Calculated properties

Crystal, System, Functional, Remark, Result
"thermal ALD of MoSi₂ on Si-terminated hexagonal MoSi₂(10-11) by sequential exposure to MoI₄, SiH₄ and H₂", "doses: 10 Pa for 2 s then 100 Pa for 10 s then 100 Pa for 10 s, with 5 s purges", a mean-field microkinetic model on r2SCAN+rVV10//rev-vdW-DF2 (worse than guessing on published processes), "this model missed its lab check; growth from the precursor alone may be false; saturation is unsure, as dense layers rebuild the surface; a dose's limit may be the assumed depth at some temperatures", lower limit of the ALD temperature window (scanned from 50 to 400 °C) 225 °C; top of the ALD temperature window over a 50 to 400 °C sweep 225 °C
thermal atomic layer deposition of Rh on Rh(211) using CpRh(CO)2 and O₃, "doses: 10 Pa for 2 s then 100 Pa for 10 s, with 5 s purges", a mean-field microkinetic model on r2SCAN+rVV10//rev-vdW-DF2 (worse than guessing on published processes), "this model missed its lab check; every site acts as a step edge in the model; the precursor already loosens a ligand as it lands; the model has no sink for the precursor's carbon, so any that stays limits growth; crowding rests on a rough rule; saturation is unsure, as dense layers rebuild the surface; the slab's lower magnetic state isn't used", lower limit of the ALD temperature window (scanned from 50 to 400 °C) 200 °C